Calculated properties

According to r²SCAN, the (10-11) surface of Mg2LaAs2 (space group P-3m1) (10.0 Å film) has a near-Fermi-level density of states (DOS, window half-width ≈ 0.2 eV) of 0.438 states/eV per atom.
At the rev-vdW-DF2 level, an As atom occupying a Te lattice site in ordered GaTe0.5Se0.5 (space group P-6m2, no. 187) (1 out of 8) (remark: doubtful: the moment doesn't fit the electron count, so bands are partly filled on this k-mesh) shows a total spin magnetic moment of the cell of 0.541 Bohr magnetons and a maximum site-projected spin moment of 0.037 Bohr magnetons.
At the r²SCAN level, the (100) FeSrB surface (space group P4/nmm, no. 129) (d_slab = 7.4 Å) shows a near-Fermi-level density of states (DOS, window half-width ≈ 0.2 eV) of 0.711 states/eV per atom, a spin polarization near EF of -7.46 % and a maximum site-projected spin moment of 1.936 Bohr magnetons.
At the LDA level, a neutral Si vacancy (site 1 of 6) in SnSi3C (space group R3m, no. 160) (40-site supercell) shows a near-Fermi-level density of states (DOS, window half-width ≈ 0.4 eV) of 0.179 states/eV per atom.